DFT results

CoCl2·2H2O in C2/m; r2SCAN+U+rVV10 shifted to the HSE06 gap; refractive index extrapolated to infinite wavelength 1.69; high-frequency dielectric constant ε∞ 2.86; index of refraction at 589 nm 1.71; long-wavelength Δn 0.072; birefringence at 589 nm 0.076; Abbe coefficient 47 [experiment: refractive index = 1.62]
Tl2CaThSe4 in P2/m; r2SCAN with spin–orbit coupling; spin-orbit-induced spin splitting in the valence band 0.00 meV; coefficient α of the SOC-induced valence-band spin splitting 0.00 eV Å; spin-orbit-induced spin splitting in the conduction band 0.00 meV; spin-splitting parameter α of the conduction band 0.00 eV Å
Zn3CoSc8 in P63mc; r²SCAN; Sc 3d partial density of states at the Fermi level per eV per Sc atom 1.01; Co 3d partial density of states at the Fermi level per eV per Co atom 0.49; Zn 3d partial density of states at the Fermi level per eV per Zn atom 0.012
SrRhZn3 in P4/nmm; r²SCAN; 11 component of the elastic stiffness tensor in Voigt notation 68.5 GPa; 12 component of the elastic stiffness tensor in Voigt notation 51.0 GPa; 13 component of the elastic stiffness tensor in Voigt notation 53.3 GPa; 33 component of the elastic stiffness tensor in Voigt notation 138 GPa; 44 component of the elastic stiffness tensor in Voigt notation 20.4 GPa; 66 component of the elastic stiffness tensor in Voigt notation 53.0 GPa
Al4Ga3AgCa2 in P-4m2; r²SCAN; mean Bader effective charge QB of Ca 1.38 e; mean Bader effective charge QB of Ag -1.37 e; mean Bader effective charge QB of Ga -1.87 e; mean Bader effective charge QB of Al 1.05 e
NASICON-type LiTi2P3O12; HSE; calculated energy band gap 4.32 eV
GaAu2NiO6 in C2/c; r2SCAN+U; mean Bader effective charge QB of Ni 1.47 e; mean Bader effective charge QB of Au 1.22 e; mean Bader effective charge QB of Ga 1.99 e; mean Bader effective charge QB of O -0.98 e
Sn2Ni3Li5O10 in P-1; r2SCAN+U; electron band mass 2.30 m_0
Au3TlO6 in C2/m; HSE; calculated smallest direct gap 2.57 eV; calculated energy gap including spin-orbit interaction 2.48 eV; calculated lowest direct bandgap including spin-orbit interaction 2.54 eV
IrSI in Pmmn; r2SCAN+rVV10; Ir–S nearest-neighbor distance 2.36 angstrom; Ir–I nearest-neighbor distance 2.69 angstrom
ThCeO4 in P4/mmm; r²SCAN; calculated smallest direct gap 2.03 eV; calculated energy gap including spin-orbit interaction 1.81 eV
Li2NpSn3Se6 in C2/m; r2SCAN+rVV10 shifted to the HSE06 gap; calculated absorption edge offset above Eg 0.19 eV; lowest photon energy with direct absorption coefficient α_dir ≥ 10 μm⁻¹ 1.52 eV; α_direct at λ = 589 nm 11 per μm; η_max of an ideal 0.5 μm thick solar cell (direct transitions only) 26.6 %
In8PtLa2 in P4/mmm; r²SCAN; bandwidth of hyperbolic dispersion 0.00 eV; mean imaginary dielectric constant ε₂ due to interband transitions at wavelengths of 800 to 2500 nm 42
V2NpNa3Se6 in C2/m; r²SCAN; absolute local spin moment on Np including SOC 3.06 μB; absolute local spin moment on V including SOC 2.19 μB; net spin moment with SOC 7.88 μB per formula unit
Pt2Mg5Y in Immm; r²SCAN; ωp 5.04 eV; RMS Fermi velocity 6.60 ×10⁵ m/s; figure of merit ρ0λ 13.8 ×10⁻¹⁶ Ω m²; plasma frequency along the direction where it is lowest 4.68 eV; plasma frequency along the direction where it is highest 5.38 eV; figure of merit ρλ along the optimal transport axis 11.4 ×10⁻¹⁶ Ω m²
Pt9Cr2Ti in P4/mmm; r²SCAN; shear modulus μ 98.6 GPa; modulus of elasticity 260 GPa; Poisson's ratio σ 0.32; theoretical density 17.7 g cm⁻³; bulk modulus (K) 243 GPa; universal anisotropic index 0.16